Simulation summary

Formula	Case	Method	Remark	Calculated mean energy of the lowest majority-spin Mo d gap level relative to the VBM [eV]	Calculated bottom of the lowest majority-spin Mo d level in the gap (above the valence band edge) [eV]	Calculated top of the lowest majority-spin Mo d level in the gap above the valence band edge [eV]	Filling of the lowest majority-spin Mo d level in the forbidden gap [%]	Share on Mo of the lowest majority-spin Mo d level in the gap [%]
rutile GeO2 (P42/mnm) with Mo at 6.25% of the Ge positions and a dopant density of 2.2 × 10²¹ /cm³	periodic array of neutral dopants, at the undoped r2SCAN lattice, no spin-orbit coupling	LAK on r²SCAN geometries	not checked against measurements	0.96	0.86	1.03	100	79